DFT results

At the r2SCAN+rVV10 level, the reaction SiH2I2(g) → SiH2I* + I* (dissociative adsorption) at the two atoms of one dimer (bare Si and bare Si) on Cl-terminated Si(001)-(2×1) except at the reaction site (2.36 nm² surface cell) (remark: not checked against measurements) shows a binding energy before reaction (negative if bound) of -0.94 eV and a reaction energy relative to the separated reactants of -2.50 eV.
According to HSE06-D3(BJ)//r2SCAN+rVV10 with a ωB97M-V cluster correction, the reaction O-MoCl4* + Si2H6 → O-MoHCl3* + SiH2(SiH3)Cl (ligand swap with a co-reactant; following O-H* + MoCl5 → O-MoCl4* + HCl; the grafted Mo is bonded to one O of the surface) on hydroxylated α-cristobalite SiO2(101) with 4.9 single silanols per nm² (1.63 nm² surface cell) (remark: not checked against measurements) has a binding energy before reaction (negative if bound) of -0.39 eV, a ΔE_rxn from the separated reactants to the separated products of -0.12 eV, an E(adsorbed products) − E(separated reactants), before desorption of -0.79 eV and a ΔE_des of the gaseous product of 0.67 eV.